Calculated properties

[DFT (PBEsol)] zircon-type hafnium silicate, interstitial titanium (Tiᵢ) diffusion, path: the lowest for long-range travel along one line, charge +2 (remark: the supercell may bias an open shell's anisotropy; not checked against measurements): lowest principal component of the activation elastic dipole tensor, transition state minus the orientation average of the ground state (positive if the crystal expands) = -5.9 eV, middle principal value of the elastic dipole difference between the transition state and the orientational average of the ground state, positive for expansion = 0.9 eV, largest principal value of the saddle-point elastic dipole tensor relative to the orientationally averaged ground-state dipole tensor (positive for lattice expansion) = 5.6 eV
[RPBE//rev-vdW-DF2] cleavage of hydrogen from surface-bound HCN, with CN and H both staying adsorbed, on TaSi₂(10-12) terminated by silicon (remark: the surface itself rearranges): activation energy from the adsorbed reactant = 1.10 eV, transition-state energy referenced to the vapor-phase reactant = -0.15 eV
[HSE06 on r2SCAN geometries] 4H-SiC (P63mc) doped with 7.6×10²⁰ cm⁻³ N (1.56% of the C sublattice), ordered neutral k-site dopants, 4 Si neighbors, undoped-host lattice (r2SCAN), site sym. 3m, w/o SOC (remark: not checked against measurements; another form is close in energy, and other methods may prefer it): ΔEV on doping (host-core aligned) = -0.026 eV, valence-band-edge spectral weight after doping = 97 %, N character of the VBM = 0.4 %, shift of the conduction band minimum on doping, referenced to the host atomic cores = -0.101 eV, spectral weight PKm(k) of the conduction band edge state = 94 %, proportion of the CBM wavefunction residing on N = 1.9 %
[RPBE//r2SCAN+rVV10] fluorinated rutile SnO₂ (110) facet (initially 4.7 bridging and 4.7 terminal F/nm²) at a surface uptake of 6.2 HF/nm², removal of one surface atom as H2O(g), surface unit cell of 1.29 nm² (remark: not checked against measurements; a rebuilt layer, which a real surface needn't reach; an upper bound; sensitive to the slab's thickness): lowest removal energy found among the sites, with any ligands supplied by the surface = 1.07 eV
[PBEsol + transition-state theory with r2SCAN vibrations] Al₃Y (P6₃/mmc, #194), substitutional Y on the Al sublattice paired with a single Al vacancy (remark: the same calculation in r2SCAN missed its lab check on diffusion in compounds): log10 of the defect diffusion coefficient along the c axis in cm²/s at 300 °C = -14.5
[optB88-vdW//rev-vdW-DF2] CH₃O* on Al-terminated γ-TiAl(110), 1.37 nm² surface supercell (remark: not checked against measurements): Ē_f per adsorbate (θ = 0.7 nm⁻², zero of energy: CH₄(g), H₂O(g), H₂(g)) = -0.35 eV, Ē_f per adsorbate (θ = 2.9 nm⁻², zero of energy: CH₄(g), H₂O(g), H₂(g)) = -0.46 eV, Ē_f per adsorbate (θ = 4.4 nm⁻², zero of energy: CH₄(g), H₂O(g), H₂(g)) = -0.44 eV, Ē_f per adsorbate (θ = 8.8 nm⁻², zero of energy: CH₄(g), H₂O(g), H₂(g)) = -0.29 eV
[r2SCAN+rVV10] amorphous HfO2 with 6.7 OH per nm², reaction O-H* + HfCl4 → O-HfCl3* + HCl, 1.19 nm² cell (remark: one patch of a glass that a learned potential made): net Bader charge of the reacting Hf atom at the TS = 2.51 e, net Bader charge of the reacting Cl atom at the TS = -0.53 e
[PBE0-D3(BJ)//ωB97X-D3(BJ)] gas-phase abstraction pathway from Ti(CH₃)Cl₃ + H to Ti(CH₃)Cl₂ + HCl (remark: the same calculation in ωB97M-V missed its lab check on activation energies; a far lower saddle may exist): enthalpy barrier at 298 K with respect to the free reactants on the doublet potential energy surface = 2.8 kJ/mol